Calculated properties

crystal  space group  method  VB1–VB2 splitting [eV]
CsSbTeO6  Imma, No. 74  r²SCAN  0.00
Al5P3Se3  Pmm2, No. 25  r²SCAN  0.96
GaY3Se6  Cmc21, No. 36  r2SCAN+rVV10  0.12
Li3Sr2TaN4  Pnnm  r²SCAN  0.00
Ba3O2Br2  C2/m  r2SCAN+rVV10  0.54
TaBiSrO6  P-31c, No. 163  r²SCAN  0.00
ThAg2K2Te4  C2/m, No. 12  r2SCAN+rVV10  0.40
RaPb2C2O6F2  R-3m, No. 166  r2SCAN+rVV10  0.05